Computed values

| Crystal | Symmetry | Method | Result |
|---|---|---|---|
| cubic barium yttrium niobate | Fm-3m | derived from the RPA on formation and cohesion (on PBEsol's orbitals) | ΔEf per O atom (RPA) -5.57 eV |
| CsMnCl3 | P63/mmc | HSE06 | HSE06 band gap reduction on ferromagnetic spin alignment 1.18 eV; HSE06 energy gap of the FM spin configuration 4.26 eV |
| Sr2YOsO6 | P21/c | r2SCAN | V/N 13.8 A^3/atom |
| MoKrI3 | P63/mmc | r2SCAN+rVV10 | net spin moment 0.00 μ_B/atom |